Formula	Symmetry	System	Method	Density of states within about 0.4 eV of the Fermi energy [states/eV per atom]
trigonal Ta$_{2}$HfC$_{3}$	P$\bar{3}$m1, no. 164	neutral Ta on the Hf site, calculated in a cell of 24 atoms	LDA	0.295